Calculated properties

r²SCAN predicts that Sn$_2$CoNi$_9$ (P4/mmm, No. 123) has a spin polarization near the Fermi level of -53.16 % and a maximum atom-resolved spin moment of 2.161 Bohr magnetons.
HISS+SOC predicts that Sr$_2$Lu$_2$O$_5$ (P4/mmm, No. 123) (remark: without LO-TO splitting) has a top zone-centre optical mode of 759 cm^-1.